Calculated properties

a 5-layer stack of WS2 in AbA BaB AcA BaB AbA stacking, sites lettered from the bottom, anions in capitals by r²SCAN+rVV10 (remark: not checked against measurements) → average electrostatic potential at the atoms of layer 5 relative to those of layer 4 (layers numbered from the bottom) -7.2 mV, electron transfer into layer 5 from the underlying layer 4 0.10 ×10¹² cm⁻²
5L-WSe2 (AbA BcB CaC AbA BcB), site letters run upward through the stack, cations lowercase and anions uppercase by r²SCAN+rVV10 (remark: not checked against measurements) → average electrostatic potential at the atoms of layer 5 relative to those of layer 4 (layers numbered from the bottom) -54.7 mV, electron transfer into layer 5 from the underlying layer 4 1.49 ×10¹² cm⁻²